First-principles data

compound & symmetry & system & method & a [angstrom] & avg. dopant–NN distance (8 neighbors) [angstrom] & relative change in volume per atom [%] \\
\hline
tantalum nickel silicide Ta$_{6}$Ni$_{16}$Si$_{7}$ & #225 & Si-site Ge (Ge$_\text{Si}$) (site 1 of 2), 1 in 7 & GGA-PBEsol & 11.15 & 2.286 & 0.772 \\